orthorhombic Sr9Cd4Bi8Te (Pbam), temperature: 300 | Boltzmann equation in r²SCAN+rVV10 | mean width of the phonons, as a share of their frequency, in r2SCAN with dispersion forces at 300 K 3.6 % | share of the lattice thermal conductivity that is tunnelling between modes in r2SCAN with dispersion forces at 300 K 34 %
cubic Cs3AsS3 (P213), temperature: 300 | Boltzmann equation in r²SCAN+rVV10 | mean width of the phonons, as a share of their frequency, in r2SCAN with dispersion forces at 300 K 14.8 %
NiW2Se4Cl2 (P-3m1), temperature: 300 | Boltzmann equation in r²SCAN+rVV10 | mean width of the phonons, as a share of their frequency, in r2SCAN with dispersion forces at 300 K 0.4 % | share of the lattice thermal conductivity that is tunnelling between modes at 300 K by the Boltzmann equation in r2SCAN 0.35 %
monoclinic Tl2SnSiTe4 (P21/c), temperature: 300 | Boltzmann equation in r²SCAN+rVV10 | mean width of the phonons, as a share of their frequency, in r2SCAN with dispersion forces at 300 K 10.6 %
trigonal PtGa2V2Te7 (P3m1), temperature: 300 | Boltzmann equation in r²SCAN+D4 | mean width of the phonons, as a share of their frequency, in r2SCAN with dispersion forces at 300 K 0.6 % | share of the lattice thermal conductivity that is tunnelling between modes at 300 K by the Boltzmann equation in r2SCAN 0.59 %
orthorhombic CsDy3Se5 (Pnma), temperature: 300 | Boltzmann equation in r²SCAN+rVV10 | mean width of the phonons, as a share of their frequency, in r2SCAN with dispersion forces at 300 K 2.0 % | share of the lattice thermal conductivity that is tunnelling between modes in r2SCAN with dispersion forces at 300 K 13 %
monoclinic TaNbSiTe4 (P21/c), temperature: 300 | Boltzmann equation in r²SCAN+rVV10 | mean width of the phonons, as a share of their frequency, in r2SCAN with dispersion forces at 300 K 0.6 % | share of the lattice thermal conductivity that is tunnelling between modes at 300 K by the Boltzmann equation in r2SCAN 2.00 %
Ba4Zn4Sn19 (I-43m), temperature: 300 | Boltzmann equation in r²SCAN+rVV10 | mean width of the phonons, as a share of their frequency, in r2SCAN with dispersion forces at 300 K 1.7 %
rhombohedral HfAs2S2 (R-3m), temperature: 300 | Boltzmann equation in r²SCAN+rVV10 | mean width of the phonons, as a share of their frequency, in r2SCAN with dispersion forces at 300 K 1.9 % | share of the lattice thermal conductivity that is tunnelling between modes at 300 K by the Boltzmann equation in r2SCAN 0.00 %
orthorhombic Tl2Cd3Te4 (Pnma), temperature: 300 | Boltzmann equation in r²SCAN+rVV10 | mean width of the phonons, as a share of their frequency, in r2SCAN with dispersion forces at 300 K 8.3 %